First-principles data

crystal & symmetry & theory & energy offset between the first and second valence bands [eV] \\
\hline
Li6NICl2 & C2/m & r2SCAN & 0.00 \\
BaY4Si3O13 & P63 & r2SCAN & 0.19 \\
CaGa2SiN4 & I-42m & r2SCAN & 0.48 \\
orthorhombic AcAl3O7Sr & Cmm2, orthorhombic & r2SCAN & 0.02 \\
monoclinic H6Rb4Zn & Cm, monoclinic & r2SCAN & 0.24 \\
monoclinic Br8Pb2SnSr & P2/m, monoclinic & r2SCAN+rVV10 & 0.95 \\
monoclinic GaO5PaSr & C2/c, monoclinic & r2SCAN & 0.09 \\
rhombohedral Ac3CeCs3S8 & R-3m, rhombohedral & r2SCAN+rVV10 & 0.01 \\